According to PBEsol, Sr3PCl3 [Pm-3m] (remark: without LO-TO splitting) has a highest optical phonon frequency at Γ of 226 cm⁻¹.
According to r2SCAN, ordered Hf0.5Ti0.5O2 [P2/c] (lattice parameters set to HfZrO4 values) has an avg. NN distance rNN of 2.021 Å and an average distance from the Ti site to its 6 nearest neighbors of 2.044 Å.